Simulation summary

r2SCAN+rVV10 gives Pt₂SSeTe₂ (space group Pm) (under biaxial strain of +2% in the (001) plane, other dimensions fixed) a density of states N(E) averaged over approximately EF ± 0.2 eV of 0.266 states/eV per atom, an energy relative to the unstrained structure of 7.351 meV atom⁻¹ and an average of the two in-plane principal stresses (tension taken as positive) of 2.595 GPa.